HSE06+D3(BJ) run on Te, (10-11)-cut slab, about 10 Å thick, with Se for the outermost Te (remark: doubtful: the step to a band edge, which was taken from another method's bands, may not hold here) finished: valence band maximum below the vacuum level = 5.38 eV
HSE06 run on CsNC(010) surface (space group Amm2), 11.5 Å film finished: calculated energy gap = 5.96 eV